Simulation summary

We ran DFT-r2SCAN on AlNi in Pm-3m, cubic (sheared along [001] on (110) with all other stress components relaxed to a constant 2 GPa hydrostatic tension, stress and strain in excess of their hydrostatic values) (remark: past the first instability in r2SCAN) and found that its shear stress based on instantaneous area at a shear strain γ of 21% is 17.6 GPa, its shear stress based on instantaneous area at a shear strain γ of 24.5% is 17.9 GPa, its shear stress based on instantaneous area at a shear strain γ of 28% is 17.6 GPa and its shear stress based on instantaneous area at a shear strain γ of 31.5% is 16.9 GPa.
We ran DFT-r2SCAN on CdTe in F-43m (in shear on (001) along [110], other stresses relaxed) and found that its shear stress based on instantaneous area at a shear strain γ of 21% is 3.70 GPa, its shear stress based on instantaneous area at a shear strain γ of 24.5% is 4.14 GPa, its shear stress based on instantaneous area at a shear strain γ of 28% is 4.45 GPa, its shear stress based on instantaneous area at a shear strain γ of 31.5% is 4.66 GPa, its shear stress based on instantaneous area at a shear strain γ of 33.7% is 4.73 GPa and its shear stress based on instantaneous area at a shear strain γ of 35% is 4.72 GPa.
We ran DFT-PBEsol on GaSb in F-43m (under a constant hydrostatic tension of 2 GPa, in shear on (111) along [11-2], other stresses relaxed, stress and strain counted from the hydrostatic state) and found that its shear stress based on instantaneous area at a shear strain γ of 1.4% is 0.34 GPa, its shear stress based on instantaneous area at a shear strain γ of 3.5% is 0.83 GPa, its shear stress based on instantaneous area at a shear strain γ of 7% is 1.56 GPa, its shear stress based on instantaneous area at a shear strain γ of 10.5% is 2.17 GPa, its shear stress based on instantaneous area at a shear strain γ of 14% is 2.68 GPa and its shear stress based on instantaneous area at a shear strain γ of 17.5% is 3.06 GPa.
When ZnTe in F-43m (in shear on (111) along [11-2], other stresses relaxed) is calculated with DFT-PBEsol, the shear stress based on instantaneous area at a shear strain γ of 42% is 3.17 GPa, the shear stress based on instantaneous area at a shear strain γ of 45.5% is 3.16 GPa, the shear stress based on instantaneous area at a shear strain γ of 49% is 3.14 GPa and the shear stress based on instantaneous area at a shear strain γ of 52.5% is 3.02 GPa.